A (010) film of Hf4O (about 14 Å thick) was studied in r2SCAN, where its electronic density of states near the Fermi level (within about 0.2 eV) equals 0.795 states/eV per atom.
SnPb3Se2Te2 (space group Fmm2, No. 42) was studied in PBE0, where its theoretical energy band gap equals 1.06 eV.
Within BEEF-vdW, a (100) film of Mo2RuNi (~8 Å thick ({110} of the parent tetragonal lattice), outermost Ni replaced by Cu) is found to have a work function of 4.53 eV.
Within PBEsol+DMFT, Ti2Ru4Ni2Al3Si (space group I4mm, No. 107) is found to have a maximum dynamically screened moment of a d shell in the paramagnetic state of 0.067 Bohr magnetons, a max. instantaneous d moment of 1.559 Bohr magnetons and a quasiparticle mass enhancement 1/Z of 1.137.
The (10-10) surface of La3Pt2CuIn3 (space group P-62m, No. 189) (20.0 Å thick film) was studied in HSE06, where its electronic density of states near the Fermi level (within about 0.2 eV) equals 0.548 states/eV per atom.
InAl2NAs2 (space group Cm, No. 8) was studied in PBEsol, where its V/N equals 19.2 Å^3/atom.
A neutral As-on-In antisite (site 4 of 6) in In6P3AsSb2 (space group Pm) (24-atom cell) was studied in LAK, where its total magnetization of the cell equals 0.071 Bohr magnetons and its largest local magnetic moment (spin contribution) equals 0.012 Bohr magnetons.
Within r2SCAN, Ru substituting for Ir in BaIr2In9 (space group P6/mmm) (1 in 4) is found to have a substitutional energy of 0.33 eV.
The Mo_Fe defect in Zr5Fe2Pd (space group I4/mcm, No. 140) (substituted fraction x = 1/8) was studied in PBEsol, where its electronic density of states near the Fermi level (within about 0.4 eV) equals 1.011 states/eV per atom.
Within PET-OMAD-S (machine-learned potential), La4Ir4ZnPd3 (space group P2/m, No. 10) is found to have a V/N of 18.9 Å^3/atom.
Within r2SCAN+SOC, the (100) surface of Sc2Zn2Sn (space group P4/mbm, No. 127) (10.2 Å thick film) is found to have a work function of 3.51 eV.
Within LDA, the (0001) surface of Y2Pd6B (space group R-3m) (9.3 Å film) is found to have a work function of 4.63 eV.
Within v2-sregTM, the (110) surface of Zr2PdGa (space group P4/mmm) (10.7 Å film) is found to have a theoretical energy band gap of 0.00 eV.
The (0001) surface of TiCo3 (space group P63/mmc, No. 194) (14.4 Å thick film) was studied in PBEsol (remark: doubtful), where its electronic density of states near the Fermi level (within about 0.2 eV) equals 1.215 states/eV per atom and its spin polarisation near the Fermi level equals -48.96 %.
Within rVV10, the H_i⁰ defect in ordered MoS1.5Te0.5 (space group P2/m, No. 10) (24 atoms per supercell, pure elements as reference) is found to have a defect formation enthalpy ΔHf of 1.25 eV.
Within HSE06, the P_O defect in zircon LuVO4 (substituted fraction x = 1/24) is found to have a lattice parameter along the a axis of 7.128 Å, a length of lattice vector c of 6.262 Å, an average distance from the dopant site to its nearest neighbor of 2.105 Å and a relative variation of the volume per atom of 3.494 %.
BaCa2MgSi2O8 (space group P-3) was studied in r2SCAN, where its theoretical energy band gap equals 5.98 eV.
A sheet of ordered GaTe0.5Se0.5 was studied in r2SCAN+D3(BJ), where its ionisation energy equals 5.70 eV.
Within r2SCAN, the Mo_Ta defect in TaPt9Cu2 (space group P4/mmm, No. 123) (substituted fraction x = 1/4) is found to have a lattice parameter along the a axis of 3.908 Å, a length of lattice vector c of 11.62 Å, a ⟨d⟩ from the doped site to its 12 NNs of 2.751 Å and a relative variation of the volume per atom of -0.254 %.
Within HISS, the (110) surface of Pb3SnSe4 (space group P4/mmm, No. 123) (9.1 Å thick film) is found to have an ionisation energy of 4.57 eV.
Within HISS, the Hf_Ti defect (next to 9 Pd and 5 Ti) in Ti3Pd5 (space group P4/mmm, No. 123) (substituted fraction x = 1/12) is found to have an electronic density of states near the Fermi level (within about 0.4 eV) of 0.415 states/eV per atom.
Within PET-OMat-S (machine-learned potential), the Br_Hg⁰ defect in Ag2HgBr4 (space group I-42m, No. 121) (35 atoms per supercell, pure elements as reference) is found to have a defect formation enthalpy ΔHf of 1.48 eV.
The (110) surface of YAgCu (space group I4mm, No. 107) (12.5 Å thick film) was studied in HSE06, where its work function equals 3.49 eV.
Within r2SCAN, a neutral Pt vacancy in Zr6PtIn (space group Pm-3) (32-atom cell) is found to have an electronic density of states near the Fermi level (within about 0.4 eV) of 1.010 states/eV per atom.
Within TM, hexagonal MgB2 is found to have an electronic density of states near the Fermi level (within about 0.4 eV) of 0.227 states/eV per atom.
Within r2SCAN, the V_Mg⁰ defect (next to 2 Hf and 10 Mg) in CaMg14Hf (space group P-6m2, No. 187) (supercell of 32 atoms) is found to have an avg. 1NN radial relaxation around the defect (+ outward, − inward) of -0.033 Å and a greatest distance moved by any host atom of 0.080 Å.
Ba2MgGa7 (space group P-4m2, No. 115) was studied in HSE06, where its electronic density of states near the Fermi level (within about 0.4 eV) equals 0.241 states/eV per atom, its Hill-averaged shear modulus GH equals 32.30 GPa, its E_VRH equals 79.17 GPa, its C11 equals 78.95 GPa, its C12 equals 28.93 GPa and its C13 equals 33.97 GPa.
Ta2CN (space group P-6m2, No. 187) was studied in HSE06 (remark: doubtful: it includes the strain energy of another functional's geometry), where its ΔEf equals -0.78 eV per atom.
Within PBEsol, the (110) surface of NaCaCoH6 (space group F-43m) (7.3 Å film) is found to have an ionisation energy of 4.61 eV.
Within optB86b-vdW, the Se_I defect (site 2 of 2) in SrI2 (space group R-3m, No. 166) (substituted fraction x = 1/16) is found to have a theoretical largest energy gap near the Fermi level of 3.240 eV and a theoretical HOMO-LUMO gap of 0.383 eV.
The (010) surface of CoPt2Ni3 (space group Cm, No. 8) (7.9 Å thick film) was studied in LDA, where its electronic density of states near the Fermi level (within about 0.2 eV) equals 1.585 states/eV per atom, its spin polarisation near the Fermi level equals -72.07 % and its largest local magnetic moment (spin contribution) equals 2.010 Bohr magnetons.
Within r2SCAN, the (11-20) surface of BaPdAs (space group P-6m2, No. 187) (4.3 Å thick film) is found to have a surface energy γ of 0.83 J m-2.